Computed values

Formula & Space group & Case & Functional & Remark & Result \\
\hline
amorphous In-Ga-Zn oxide (In:Ga:Zn = 2:1:3) & - & O atom (bonded to 2 In, 1 Ga and 1 Zn; 3.02 Å from the defect) at interstitial H (charge -1; as a hydroxyl; nearest metals Zn at 2.5 Å, Zn at 2.5 Å, In at 2.7 Å, Ga at 2.7 Å and Zn at 3.2 Å) & HSE06 on r²SCAN geometries & such values missed their lab check; a learned potential made the glass; it may ionize in a larger cell; metals trap two of the electrons, and in HSE06 such forms are almost never as stable as charge +1 & C_Q (e²qQ/h) of ¹⁷O 3.11 MHz \\
polar orthorhombic (Pca21) Hf0.5Zr0.5O2 with Gd on 6.25% of the cation sites, Si on 3.12% of the cation sites and compensating vacancies on 1.56% of the O sites & - & stress-free, one quasi-random Zr15Hf14Gd2SiO63 cell, single domain, axis 1 the long one and 3 along the polarization as counted from fluorite & DFT (PBEsol) & not checked against measurements & piezoelectric constant e$_{33}$ -0.65 C m⁻²; piezoelectric constant e$_{31}$ -0.69 C m⁻²; piezoelectric constant e$_{32}$ -0.96 C m⁻²; piezoelectric constant e$_{15}$ 0.06 C m⁻²; piezoelectric constant e$_{24}$ 0.82 C m⁻² \\
niobium nitride (NbN) & P$\bar{6}$m2, No. 187 & Be diffusion by exchange with a vacancy, substituting for N, as a complex with a vacant N site & optB86b-vdW on r²SCAN geometries & the same calculation in r2SCAN missed its lab check & activation energy for diffusion with a frozen-in vacancy concentration 2.63 eV \\
nickel monosilicide (NiSi) & Pnma, No. 62 & Sn randomly substituted for Si, 3.1 defects per 100 lattice sites, i.e. 6% of the Si sublattice & DFT (PBEsol) & - & smallest nearest-neighbour separation between tin atoms 2.92 Å; d$_{min}$(Sn–Si) 2.68 Å; d$_{min}$(Sn–Ni) 2.39 Å; smallest nearest-neighbour separation between silicon atoms 2.57 Å; d$_{min}$(Si–Ni) 2.21 Å; smallest nearest-neighbour separation between nickel atoms 2.48 Å \\
oxygen vacancy (V_O) in the vicinity of the β-Ga$_2$O$_3$($\bar{2}$01)/amorphous Al$_2$O$_3$ interface & - & 1.1 Å into the β-Ga$_2$O$_3$ layer from interface 1, site with 3 gallium neighbours & HSE06 hybrid DFT & one site in one model; not converged with the cell's size; this method missed its lab check; includes rebonding & mass-weighted structural difference between the equilibrium geometries in charge states +2 and 0 15.1 amu^½ Å \\
RuCp adsorbed on Al-terminated RuAl(100) precovered with 7.4 Al per nm² & - & surface cell area 1.07 nm² & rev-vdW-DF2 & - & minimum adsorbate–surface Ru–Al distance 2.48 Å; length of the longest Ru-C bond within the adsorbed species 2.27 Å; internal C-C bond length of the adsorbate 1.43 Å \\
diffusion of the B interstitial or interstitialcy along the Σ5 (210)[001] symmetric tilt grain boundary in diamond-cubic Si & - & q = +1 & DFT (PBEsol) & not checked against measurements; no finite-size charge correction & migration energy along [001] 1.34 eV; migration energy along [1$\bar{2}$0] 1.34 eV; lowest-direction migration energy relative to bulk 0.21 eV \\
amorphous phase of In-Ga-Zn-O with 3:1:1 cation stoichiometry & - & O atom (bonded to 2 In and 1 Zn; to 3 In and 1 Zn without the defect; 1.55 Å from the defect) at interstitial H (charge -1; as a hydroxyl; nearest metals Zn at 2.5 Å, In at 2.6 Å, In at 2.6 Å, Ga at 2.6 Å and In at 2.9 Å) & LAK on r²SCAN geometries & such values missed their lab check; a learned potential made the glass; metals trap two of the electrons, and in HSE06 such forms are almost never as stable as charge +1; includes a lasting rearrangement of the glass & C_Q (e²qQ/h) of ¹⁷O 3.33 MHz \\
rhombohedral barium titanate & - & $\mathrm{Au_{Ba}}$ & r²SCAN with HSE06 band edges & spin-orbit coupling matters here, and is left out; less sure for a partly filled d or f shell; the carriers may be the host's own; a charge may not be stable; the host's gap is unsure; this method missed its lab check & charge-state transition level (3+/2+) referenced to the VBM 0.35 eV; charge-state transition level (3+/2+) under the CBM 3.61 eV; charge-state transition level (2+/+) referenced to the VBM 0.37 eV; charge-state transition level (2+/+) under the CBM 3.59 eV \\
amorphous phase of In-Ga-Zn-O with 3:2:1 cation stoichiometry & - & Zn atom (bonded to 4 O at 1.92 to 2.07 Å), defect-free, melt-quenched sample 5 & LAK on r²SCAN geometries & such values missed their lab check; a learned potential made the glass & ⁶⁷Zn NMR quadrupolar coupling parameter C_Q 23.2 MHz \\
β-Si3N4(0001) with 6.0 OH and 6.0 NH per nm² & - & band of the Si-O stretch of OH bonded to Si (3 modes per cell) at the reacting site after the step O-H* + Hf(NMe2)4 → O-Hf(NMe2)3* + HNMe2, 1.5 nm² cell & r²SCAN+rVV10 & the product may have lower forms & average interatomic distance in the bonds that stretch 1.636 Å; axial component of the bond's Cartesian interatomic force constant 25.3 eV/Å² \\
ordered Hf$_{0.5}$Zr$_{0.5}$O$_2$ & Pc, No. 7 & $\mathrm{Fe_{Hf}}$, total magnetization (μB): 4 for q = +2, 5 for q = +1, metastable minimum for q = +1 & r2SCAN meta-GGA & the same atoms are lower as another defect; a lower electronic state was found; such energies were too low in their lab check & vertical emission energy for radiative capture of an electron by the defect in charge state +2 2.80 eV \\
tungsten mononitride (WN) & Pm$\bar{3}$m, No. 221 & $\mathrm{K_{i}}$ & optB86b-vdW on r²SCAN geometries & not checked against measurements & solution energy of K relative to bulk K 5.60 eV \\
tungsten (W) & Pm$\bar{3}$n, No. 223 & Os solute & RPBE on r²SCAN geometries & the same calculation in r2SCAN missed its lab check on differences between solutes & equilibrium activation energy for diffusion by the vacancy mechanism, relative to its most stable site 6.63 eV \\
(101) surface of α-cristobalite SiO$_2$ with 4.9 Q³ silanols per nm² & - & reaction O-H* + SiCl4 + NH3 → O-SiCl3* + NH3·HCl (first ligand exchange), 1.63 nm² supercell & HSE06-D3(BJ)//r²SCAN+rVV10 with a CCSD(T) cluster correction & r2SCAN+rVV10 missed its lab check on barriers & barrier height ΔE‡ referenced to the adsorbed reactant state 0.45 eV; TS energy relative to isolated reactants -0.70 eV; reverse barrier from the adsorbed products 1.45 eV \\
amorphous phase of In-Ga-Zn-O with 1:3:2 cation stoichiometry & - & O atom (neighbours Ga at 1.88 Å (which has 4 O), Ga at 1.96 Å (5 O), In at 2.20 Å (5 O), Zn at 2.37 Å (5 O)), melt-quench model no. 5, without defects, 1 eV smearing, energy calibration from the experimental ZnO peak position & r²SCAN with half a core hole & not checked against measurements; a learned potential made the glass & maximum cross-section σ$_{max}$ of the 1st of 3 O K-edge absorption peaks 1.07 Mb; cross section at the 2nd of 3 maxima in the O K-edge NEXAFS 1.01 Mb; O K-edge absorption cross section at the 3rd of 3 peaks 0.91 Mb \\
rutile tin dioxide & - & $\mathrm{Al_{Sn}}$, charge state q = 0, spin S = 1/2, defect density 1×10²⁰ cm⁻³ & r²SCAN + T-matrix and Boltzmann transport & this method missed its lab check; leaves out scattering by the defect's spin or reorientation; sensitive to a small gap between the defect's levels & average rate of phonon scattering by defects at 1.5 THz 2.8 ns⁻¹; average rate of phonon scattering by defects at 2 THz 8.5 ns⁻¹; average rate of phonon scattering by defects at 3 THz 89 ns⁻¹; average rate of phonon scattering by defects at 4 THz 81 ns⁻¹; average rate of phonon scattering by defects at 6 THz 110 ns⁻¹; average rate of phonon scattering by defects at 8 THz 140 ns⁻¹ \\
free-standing (111)-cut slab of CaF₂-type CeO$_2$ (Fm-3m) containing 5 cation planes & - & O adatoms bound as peroxide, 2 per 51 Å² on each surface & r²SCAN+rVV10 & not checked against measurements & Δd_1,2/d$_{bulk}$ (cation layers counted from the surface, average of both surfaces) 0.0 %; Δd_2,3/d$_{bulk}$ (cation layers counted from the surface, average of both surfaces) 0.1 % \\
the reaction Ir(C2H4)2(Cp)* → Ir(C2H4)(Cp)* + C2H4* on Ir(111) precovered with 5.0 O per nm² & - & 1.61 nm² cell & rev-vdW-DF2 & this method missed its lab check on clean surfaces' barriers & transition-state energy relative to the adsorbed reactant 1.35 eV \\
Ga3AlP4 & P-43m & Ru on Al's site, an ordered alloy, in the growth that favours it most, with chemical potentials relative to the elements of -0.7 eV for Ru and -0.81 eV for Al & r²SCAN with HSE06 band edges & not checked against measurements & defect formation energy at the valence band maximum (q = +2) 1.74 eV; defect formation energy at the valence band maximum (q = +1) 1.22 eV; defect formation energy at the valence band maximum (q = 0) 2.34 eV; defect formation energy at the valence band maximum (q = -1) 3.83 eV; defect formation energy at the valence band maximum (q = -2) 5.81 eV; defect formation energy at the valence band maximum (q = -3) 8.55 eV \\
gallium nitride (GaN) & - & nearest-neighbor $\mathrm{Fe_{Ga}}$–$\mathrm{N_{i}}$ pair, charge +2, spin 2, about C1 symmetry, nucleus: Ga with 4 N at 1.93 to 1.96 Å, 3.2 Å from the atom with the most spin, mean of 2 alike & HSE06 hybrid DFT & may be spin-contaminated; the isotropic part lacks core polarization & isotropic hyperfine parameter a(⁶⁹Ga) 8.09 MHz; b(⁶⁹Ga) (axial hf term, A∥ = a + 2b) 1.42 MHz \\
Bi substituting for Pd in amorphous Pd$_{80}$Si$_{20}$ & - & site-averaged & r2SCAN meta-GGA & not checked against measurements; a learned potential made the glass & substitution energy relative to bulk Bi and bulk Pd 1.07 eV \\
amorphous In-Ga-O with In:Ga = 1:1 & - & O atom (bonded to 2 In and 1 Ga; 2.90 Å from the defect) at an O vacancy holding one H (charge -1; as H on metal; the missing O was bonded to 3 In and 1 Ga; nearest metals Ga at 1.7 Å, In at 2.0 Å, In at 2.4 Å, In at 2.7 Å and In at 2.9 Å) & r2SCAN meta-GGA & such values missed their lab check; a learned potential made the glass; the structure isn't a minimum in HSE06; it may ionize in a larger cell; metals trap two of the electrons, and in HSE06 such forms are almost never as stable as charge +1 & C_Q (e²qQ/h) of ¹⁷O 4.95 MHz; asymmetry parameter of the nuclear quadrupole interaction 0.14 \\
amorphous In-Zn-O with In:Zn = 1:2 & - & Zn atom (bonded to 4 O; 2.15 Å from the defect) at an O vacancy (charge +2; the missing O was bonded to 5 Zn; nearest metals Zn at 2.0 Å, Zn at 2.1 Å, Zn at 2.1 Å, Zn at 2.5 Å and Zn at 2.5 Å) & HSE06 on r²SCAN geometries & such values missed their lab check; a learned potential made the glass; includes a lasting rearrangement of the glass & ⁶⁷Zn NMR quadrupolar coupling parameter C_Q 23.0 MHz \\
Ti(C$_6$H$_6$)$_2$/C54-TiSi$_2$(111) (Si termination, CH$_3$ precoverage 7.7 nm⁻²) & - & surface cell area 1.82 nm² & optB88-vdW//rev-vdW-DF2 & the same calculation in rev-vdW-DF2 missed its lab check on clean surfaces; the surface itself rearranges; it binds differently on the clean surface & adsorption energy penalty vs. the clean surface (positive = weaker binding) 0.42 eV \\
beta-gallium oxide & - & $\mathrm{O_{i}}$, total magnetization (μB): 0 for q = 0, 1 for q = -1, metastable minimum for q = 0 & r2SCAN meta-GGA & one charge is never the lowest (negative U) & generalised configuration coordinate offset ΔQ between the 0 and -1 charge states 5.79 amu^½ Å; largest single-atom relaxation between charge states 0 and -1 0.85 Å \\
an O vacancy with added 2 H near the interface of amorphous Al2O3 on amorphous SiO2 & - & 1.7 Å into the amorphous SiO2 from interface 1 & HSE06 hybrid DFT & one site in one model; a metastable level; this method missed its lab check & thermodynamic charge-state transition energy (+1/0) measured from the valence band top of amorphous Al$_2$O$_3$ 1.91 eV \\
Zr substituting for Ru in amorphous Ru$_{72}$B$_{28}$ & - & site-averaged & PBEsol on r²SCAN geometries & the same calculation in r2SCAN missed its lab check; a learned potential made the glass; some hops don't start from their lowest state; only 1 site gave a value; sites were chosen for an easy hop of the host's atom & vacancy-assisted diffusion activation energy measured from the Ru self-diffusion value (difference of migration barriers, less the binding to the vacancy) -1.79 eV \\
gallium antimonide (GaSb) & F$\bar{4}$3m, No. 216 & under uniaxial tension along [210], all other stress components relaxed & RPBE & not checked against measurements & critical engineering strain ε$_c$ at peak tensile stress 25 % \\
clean Rh(111) & - & C atom (bonded to 3 H, and to 3 Rh of the surface) of intact adsorbed CH3, at a coverage of 1.01/nm² & r²SCAN on r²SCAN+rVV10 geometries & - & ground-state Bader charge of C -0.41 e; net Bader charge of the core-ionized carbon atom, core-hole charge included -1.15 e; adsorbate's uptake of Bader electrons in response to core ionisation (overstates the charge transfer) 0.71 \\
fourth transition state in the aqueous cleavage of the Si-O bond of SiF3-OZr(OH)3 (a cluster model of a silicate of Zr) by HF & - & 3 further explicit waters, etchant at 1 mol/L, associative path; at this point: H transfer & ωB97M-V/SMD//B3LYP-D4 & - & Wiberg bond order between the central Si and the leaving O 0.47; central Si atomic charge (IAO) 1.98 e; partial charge on the leaving oxygen from intrinsic atomic orbital analysis -0.83 e \\
amorphous phase of In-Ga-Zn-O with 4:1:1 cation stoichiometry & - & In atom (bonded to 5 O; 2.64 Å from the defect) at an O vacancy (charge +2; the missing O was bonded to 2 In and 1 Zn; nearest metals In at 2.3 Å, Zn at 2.4 Å, In at 2.6 Å, Zn at 2.9 Å and In at 3.1 Å) & LAK on r²SCAN geometries & such values missed their lab check, which had only other elements; a learned potential made the glass & QCC C_Q for In-115 -290 MHz \\